HSE06 hybrid DFT gives molybdenum monophosphide (P-6m2) ((11-20) plane strained biaxially by +3%) a lowest q = 0 optical phonon frequency ν_opt (minus sign if imaginary) of 381.2 1/cm.
r2SCAN meta-GGA gives molybdenum diphosphide (C2/m) (at a pressure of 12 GPa) a lowest q = 0 optical phonon frequency ν_opt (minus sign if imaginary) of 195.1 1/cm.
PET-OMat-S (machine-learned potential) gives SnSi7 (Cm) ((001) plane strained biaxially by -1.6%) a lowest q = 0 optical phonon frequency ν_opt (minus sign if imaginary) of 65.64 1/cm.
r2SCAN meta-GGA gives BaAl2Te4 (I422) a lowest q = 0 optical phonon frequency ν_opt (minus sign if imaginary) of 30.39 1/cm, a mean phonon thermal conductivity κph at a temperature of 300 K of 1.570 W/(m·K), a lattice thermal conductivity perpendicular to the c axis at 300 K of 0.911 W/(m·K), a c-axis lattice thermal conductivity at 300 K of 2.888 W/(m·K) and an average κL at 300 K (isotopically pure) of 1.587 W/(m·K).
r2SCAN meta-GGA gives In2Al2N3As (Pm) ((001) plane strained biaxially by -3%, remaining dimensions unchanged) a lowest q = 0 optical phonon frequency ν_opt (minus sign if imaginary) of 52.35 1/cm.
MACE-MPA-0 (machine-learned potential) predicts that K2AcLaTe4 (P2/m) has a lowest q = 0 optical phonon frequency ν_opt (minus sign if imaginary) of 41.11 1/cm.
MACE-MPA-0 (machine-learned potential) gives Nb2Pd (I4/mcm) ((001) plane strained biaxially by -1.6%) a lowest q = 0 optical phonon frequency ν_opt (minus sign if imaginary) of 82.18 1/cm.
r2SCAN meta-GGA gives MoPt2Co (P4/mmm) (remark: doubtful: differences from other cells or methods may come from unequal k-meshes, smearings or other settings) a lowest q = 0 optical phonon frequency ν_opt (minus sign if imaginary) of 88.95 1/cm.